First-principles data

Crystal & Space group & System & Method & Lattice parameter a [Å] & Lattice constant c [Å] & Average of the 12 shortest interatomic distances from the doping site [Å] & Lattice volume change on a per-atom basis [%] \\
\hline
hexagonal WAl5 intermetallic & P6_322, #182 & rhenium-on-tungsten substitution (Re_{W}), 12.5% Re & r2SCAN meta-GGA & 4.864 & 8.814 & 2.762 & -0.388 \\